Computed values

DFT (r2SCAN) run on Cd2SnGeAs4 [I-4], (100) surface, 12.0 Å film finished: computed minimum direct band gap = 0.831 eV
DFT-LDA run on Pb2SO4F2 [C2/c], (001) surface, 16.4 Å film finished: computed minimum direct band gap = 3.564 eV
HISS run on Al3RhS6(11-20) surface [R-3], 12.0 Å thin film finished: computed minimum direct band gap = 2.117 eV
r2SCAN+D3(BJ)-ATM run on ZnSr2PAs [Cmc21] finished: computed minimum direct band gap = 0.948 eV
HSE06+D3(BJ) run on InSbTe3 [Pnma], nanosheet, number of layers: 2 finished: computed minimum direct band gap = 1.376 eV, directional harmonic mean hole mass ⟨1/mh*⟩⁻¹ = 0.357 m_e
hybrid DFT (HSE06) run on In2PSb [I-42d], (110) surface, 8.8 Å film finished: computed minimum direct band gap = 1.605 eV
DFT (PBEsol) run on ThFr2I6(10-10) surface [P-3m1], 14.5 Å thin film finished: computed minimum direct band gap = 3.141 eV
DFT (PBEsol) run on ScRbTe2(11-20) surface [P63/mmc], 4.3 Å thin film finished: computed minimum direct band gap = 1.754 eV